Simulation summary

## orthorhombic Fe2SBr2 (space group #72)
r²SCAN+rVV10 results
largest atomic magnetic moment: 3.42 Bohr magnetons
saturation magnetization: 0.00 T

## tetragonal Lu2Ta5V3Fe20 (space group #119)
GGA-PBEsol results
ΔEf: -0.1 eV per atom

## A15 Nb3Ga (space group #223)
r²SCAN results
calculated band gap: 0.0 eV
experimental value: band gap = 0 eV (A15, a metal, no gap)

## rhombohedral SrGe2Si2O7 (space group #148)
AFQMC on cohesion (with the RPA's size correction) results
auxiliary-field QMC cohesive energy E_coh: 5.79 eV per atom
proportion of the cohesion energy arising from correlation effects: 33 %

## monoclinic Ag5H2F12 (space group #14)
r²SCAN results
remark: the magnetic order is undecided
magnetization M: 0.1 μB/atom

## monoclinic Mg5SiP2 (space group #15)
r²SCAN+rVV10 results
average volume per atom: 22 Å³ per atom

## trigonal La2MoO6 (space group #147)
r²SCAN results
bulk elastic modulus: 139 GPa

## hexagonal Ti5Mo3Fe11 (space group #187), double counting: fixed, bands: pbesol, kelvin: 600
PBEsol+DMFT at 600 K with a fixed double counting, paramagnetic results
DMFT bandgap Eg in the PM phase: 0.0 eV
DFT+DMFT mass enhancement factor: 1.90
DMFT-calculated electronic heat capacity coefficient per f.u.: 175.4 mJ/(mol K²)
maximum persistent local magnetic moment along one axis in the paramagnetic state (DMFT): 0.85 Bohr magnetons
largest equal-time local moment along one axis in DMFT: 1.99 Bohr magnetons